According to HSE06 ΔSCF on r2SCAN geometries, a complex of a S-for-O substitution and a S-for-O substitution in m-hafnium oxide (charge 0, on the O site with 3 Hf at 2.04 to 2.14 Å, atom: S with 6 Hf at 2.42 to 3.24 Å, 7 O at 2.64 to 2.92 Å and 1 S at 2.92 Å, part of the defect) (remark: such values missed their lab check, which had only other elements) has a core-level S 2p binding-energy shift (relative to S on O's site at charge 0) of -0.09 eV.

At the r2SCAN ΔSCF level, a N-for-S substitution in zinc-blende ZnS [F-43m, no. 216] (charge -1, atom: S with 4 Zn at 2.32 to 2.42 Å, 3.7 Å from the defect) (remark: such values missed their lab check, which had only other elements) shows a core-level S 2p binding-energy shift (relative to the perfect crystal) of -0.48 eV, an initial-state part of the S 2p shift (relative to the perfect crystal) of -0.46 eV and a final-state (screening) part of the S 2p shift (relative to the perfect crystal) of -0.02 eV.